DFT results

* Nb1 Ru2 Ti1 in P4/mmm: PBE density of states within about 0.2 eV of the Fermi energy 0.797 states/eV per atom, mean Fermi velocity ⟨v_F⟩ 3.377 10⁵ m/s
* IrPdSi2 in Pmn21: r2SCAN+rVV10 density of states within about 0.2 eV of the Fermi energy 0.155 states/eV per atom
* Ge3 La1 Rh1 in I4mm, (100) surface plane, 8.8 Å slab: vdW-DF-C09 density of states within about 0.2 eV of the Fermi energy 0.489 states/eV per atom
* CdO, (110) film, about 8 Å thick, with Hg for the outermost Cd: r2SCAN+D3(BJ) (remark: doubtful) density of states within about 0.2 eV of the Fermi energy 0.239 states/eV per atom
* C2 Ta1 V1 in R-3m, (10-10) surface plane, 5.2 Å slab: rev-vdW-DF2 density of states within about 0.2 eV of the Fermi energy 0.502 states/eV per atom
* Ni1 Pt2 Te3, (100)-cut slab, slab thickness of about 8 Å, indexed in the ordered cell, Te atoms nearest the surface replaced with Se: PBE density of states within about 0.2 eV of the Fermi energy 0.443 states/eV per atom
* HfTe2 in P-3m1, sheet, 2 layers: LDA density of states within about 0.2 eV of the Fermi energy 0.289 states/eV per atom
* N2 Ta1 W1 in P3m1, (11-20) surface plane, 9.2 Å slab: PBE density of states within about 0.2 eV of the Fermi energy 0.440 states/eV per atom
* In2Bi in P63/mmc, (11-20) surface, 10.8 Å film: PW91 density of states within about 0.2 eV of the Fermi energy 0.486 states/eV per atom
* C1 Hf2 N2 Zr1 in I4/mmm, (001) surface plane, 13.9 Å slab: PBEsol density of states within about 0.2 eV of the Fermi energy 0.260 states/eV per atom
* TaSn2S5Se in Cm: PBE density of states within about 0.2 eV of the Fermi energy 0.211 states/eV per atom
* Ag3Cd in P63/mmc, (0001) surface, 4.8 Å film: PBEsol (remark: doubtful) density of states within about 0.2 eV of the Fermi energy 0.417 states/eV per atom
* C1 Hf1 N1 Zr1 in P3m1: r²SCAN density of states within about 0.2 eV of the Fermi energy 0.287 states/eV per atom, mean Fermi velocity ⟨v_F⟩ 5.532 10⁵ m/s
* Bi-I, (0001) surface plane, 15.5 Å slab: PBEsol (remark: doubtful) density of states within about 0.2 eV of the Fermi energy 0.143 states/eV per atom
* C2 Ge2 Si3 Ta1 in P3m1, (11-20) surface plane, 8.4 Å slab: PBEsol density of states within about 0.2 eV of the Fermi energy 0.305 states/eV per atom
* Y3Au2 in P4/mbm, (100) surface, 8.0 Å film: PW91 density of states within about 0.2 eV of the Fermi energy 1.157 states/eV per atom
* Cu3 Ni1 in R-3m, (11-20) surface plane, 4.9 Å slab: r²SCAN density of states within about 0.2 eV of the Fermi energy 0.688 states/eV per atom
* C1 N3 Ti4 in C2/m, (010) surface plane, 7.5 Å slab: PBEsol density of states within about 0.2 eV of the Fermi energy 0.395 states/eV per atom
* Ca2 N1, (11-20)-cut slab, ca. 9 Å thick, outermost calcium exchanged for barium: PBEsol density of states within about 0.2 eV of the Fermi energy 0.364 states/eV per atom
* Cr1 Te2 Zn1 in R-3m, (11-20) surface plane, 5.9 Å slab: PBEsol (remark: not the ground state) density of states within about 0.2 eV of the Fermi energy 0.497 states/eV per atom, spin polarization P close to the Fermi level 38.57 %, largest atomic spin magnetic moment 3.536 μB
* N1 Ta1 in P-6m2, (11-20) surface plane, 5.8 Å slab: PBE density of states within about 0.2 eV of the Fermi energy 0.596 states/eV per atom
* half-Heusler MnPtSb, (110) surface plane, 8.8 Å slab: r²SCAN density of states within about 0.2 eV of the Fermi energy 0.417 states/eV per atom, spin polarization P close to the Fermi level 19.72 %, largest atomic spin magnetic moment 4.213 μB
* YCu in Pm-3m, (110) surface, 9.7 Å film: PW91 density of states within about 0.2 eV of the Fermi energy 0.833 states/eV per atom
* Ge1 Ni2 Si1 in Pmn21, (100) surface plane, 10.1 Å slab: PBEsol density of states within about 0.2 eV of the Fermi energy 0.379 states/eV per atom